First-principles data

formula, space group, case, method, remark, result
amorphous SiO2 with 4.1 OH per 100 Å² of surface, -, "octylphosphonic acid adsorbed, A = 2.90 nm² per cell", rev-vdW-DF2//r2SCAN+rVV10, not checked against measurements; one patch of a glass that a learned potential made; the slab has a lower form, "adsorption energy of the intact molecule, negative when bound -1.69 eV"
tetragonal (P42/nmc) Hf0.5Zr0.5O2 with Ba on 3.12% of the cation sites and compensating vacancies on 1.56% of the O sites, -, "stress-free, one quasi-random Zr16Hf15BaO63 cell", r2SCAN+rVV10, "the tetragonal cell is distorted, and is tetragonal only on average", mean qB(Ba) 1.54 e; mean qB(Hf) 2.73 e; mean qB(Zr) 2.70 e; mean qB(O) -1.36 e
F on O's site in amorphous In-Ga-Zn oxide (In:Ga:Zn = 3:2:1), -, "at an O site originally bonded to Ga at 1.88 Å, Ga at 1.89 Å, In at 2.25 Å, In at 2.29 Å, Fermi level at the conduction band minimum, against ½F2 and ½O2", DD-PBE0, a learned potential made the glass; not checked against measurements; one site in one model; includes a lasting rearrangement of the glass, "defect formation energy, q = -1 0.45 eV"
"Ru(0001), with a quarter layer of O in hcp hollows (2×2)", -, "Mo atom (in ClMoO2; bonded to 2 O and Cl, and to O of the surface) of the adsorbed product of the step MoO2Cl2 → MoO2Cl* + Cl*, coverage 0.99 per nm²", r2SCAN+rVV10, the product may have lower forms, minimum Mo–O bond length 1.69 Å; maximum Mo–O bond length 1.77 Å; r(Mo-Cl) 2.38 Å; length of the Mo-O bond to the substrate 1.92 Å; height relative to the topmost heavy atom of the surface before adsorption 1.3 Å
an isolated pair of neutral Al and Ar atoms, -, "lowest electronic state found, relative to the separate atoms", scalar-relativistic PBE0, not checked against measurements, interatomic potential energy U(r) at r = 0.9 Å 106.6 eV; interatomic potential energy U(r) at r = 1 Å 75.18 eV; interatomic potential energy U(r) at r = 1.1 Å 52.01 eV; interatomic potential energy U(r) at r = 1.2 Å 35.34 eV; interatomic potential energy U(r) at r = 1.3 Å 23.85 eV; interatomic potential energy U(r) at r = 1.4 Å 16.12 eV
the C11b MoSi2(110) / 4 atomic planes of bcc Mo(110) / C11b MoSi2(110) junction, -, "listed from the bottom up, matched at 4:10:4 surface cells, strained by up to 0.9%, each crystal's close-packed rows turned from the last one's by 4° then 4°", r²SCAN, this method missed its lab check; an idealized interface, work of adhesion Wad between the Mo layer and the top MoSi2 layer 4.30 J/m2
Mo self-diffusion along the Σ19 (116)[1-10] symmetric tilt grain boundary in bcc Mo, -, -, RPBE, the same calculation in r2SCAN missed its lab check, total activation energy for diffusion along [1-10] 1.09 eV
CaCo2Si2, "I4/mmm, tetragonal", "(001)-oriented single crystal, current direction [100], completely diffuse boundary scattering at the surfaces", r2SCAN + a Boltzmann size-effect model, not checked against measurements; its bulk resistivity comes from a calculation that missed its lab check, "295 K resistivity of a square nanowire, 5 nm × 5 nm cross-section 59.2 μΩ-cm; 295 K resistivity of a square nanowire, 10 nm × 10 nm cross-section 36.2 μΩ-cm; 295 K resistivity of a square nanowire, 20 nm × 20 nm cross-section 24.6 μΩ-cm"
gaseous AsCl2(NHMe), -, name: dichloro(methylamino)arsine, PBE0-D3(BJ)//ωB97X-D3(BJ), not checked against measurements, IE_v 9.61 eV; adiabatic EA 1.44 eV; vertical detachment energy (VDE) of the anion 2.93 eV
breaking of the silicon-silicon bond in SiHF2-SiH3 (a molecular model of silicon) by the OH⁻ ion in water, -, "3 added explicit waters, c(etchant) = 1 mol/L, along the associative path", LC-ωPBE-D3(BJ)/SMD//B3LYP-D4, "this method missed its lab check; no saddle was found, so a constrained structure stands in for it", "Gibbs energy of activation for TS1 measured from the separated reactants (Si-O formation and H transfer, 25 °C) 37.0 kJ mol⁻¹"
otherwise H-covered Si(001)-2×1, -, "loss peak (mostly the symmetric Ge-H stretch of GeH3 bonded to Ge) in the infrared difference spectrum (after less before, reacting groups only, field normal to the surface, 20 cm-1 line width) of the step GeH3* → GeH* + H2(g) (at the two atoms of one dimer (Ge-GeH3 and Ge-H)), 2.4 nm² cell", r2SCAN+rVV10, the product may have lower forms, harmonic frequency ω 2125 cm⁻¹
gas-phase dissociation PtMe2 → PtMe + CH3, -, -, CCSD(T)//ωB97X-D3(BJ), "not checked against measurements; includes a large, rough spin-orbit shift", bond dissociation energy (BDE) at 0 K 2.78 eV
Mn at the Σ3 (112)[1-10] symmetric tilt grain boundary in fcc Ir, -, "substituting for Ir 3.7 Å from the boundary plane, one solute atom per 0.72 nm²", r²SCAN, this method missed its lab check, segregation energy relative to a substitutional site in bulk Ir (negative = favorable segregation) -0.06 eV
β-Si3N4, -, "Si-site Sb (SbSi), defect charge -1, off-center Sb resembling an interstitial next to a vacancy, scattering by free carriers excluded, 1e20 defects per cm³", PBEsol (partly with r2SCAN force constants) + T-matrix and Boltzmann transport, the same calculation in r2SCAN missed its lab check on dopants that give free carriers; the defect's scattering is probably a little low; this method makes the pure crystal's conductivity far too high, average defect scattering rate of 2 THz phonons from the force-constant difference alone 1.6 ns⁻¹; average defect scattering rate of 3 THz phonons from the force-constant difference alone 17 ns⁻¹; average defect scattering rate of 4 THz phonons from the force-constant difference alone 20 ns⁻¹; average defect scattering rate of 6 THz phonons from the force-constant difference alone 170 ns⁻¹; average defect scattering rate of 8 THz phonons from the force-constant difference alone 180 ns⁻¹; average defect scattering rate of 12 THz phonons from the force-constant difference alone 150 ns⁻¹
aqueous Si(OH)F2-F + H2O reaction (Si–F cleavage assisted by HF), -, "3 added explicit waters, c(etchant) = 1 mol/L, along the associative path", ωB97M-V/SMD//B3LYP-D4, this method missed its lab check, "ΔGRC relative to isolated reactants (T = 25 °C) 31.3 kJ mol⁻¹; G_rel of the 1st intermediate (adduct, T = 25 °C, referenced to separated reactants) 13.0 kJ mol⁻¹; Gibbs energy ΔG of the 2nd intermediate (addition complex) relative to the infinitely separated reactants at 25 °C 14.2 kJ mol⁻¹; free energy of TS3 with respect to the isolated reactants at 25 °C for Si–F bond cleavage with 3 hydrogen transfers 42.4 kJ mol⁻¹; relative Gibbs energy of the post-reaction complex (25 °C, separated reactants as zero) 23.8 kJ mol⁻¹"
gas-phase reaction B(CH2SiMe3)Cl2 → BCl2 + CH2SiMe3, -, -, a collision-limit estimate on PBE0-D3(BJ), not checked against measurements, log10 of an upper bound on the high-pressure rate constant in s⁻¹ at 200 °C -28.5; log10 of an upper bound on the high-pressure rate constant in s⁻¹ at 300 °C -20.0; log10 of an upper bound on the high-pressure rate constant in s⁻¹ at 400 °C -14.0